DFT results

ClF<sub>5</sub>O<sub>2</sub>W<sub>2</sub> (C2/m) by rVV10 (remark: doubtful: the cell and its end members may not have kept one structure) => E<sub>mix</sub> (ref. WOF<sub>3</sub> and WOCl<sub>3</sub>, both Cmcm) 51.21 meV/atom
Cl<sub>3</sub>F<sub>3</sub>O<sub>2</sub>W<sub>2</sub> (Pm) by MACE-MPA-0 (machine-learned potential) (remark: doubtful: it includes the strain energy of another functional's geometry) => E<sub>mix</sub> (ref. WOF<sub>3</sub> and WOCl<sub>3</sub>, both Cmcm) -74.11 meV/atom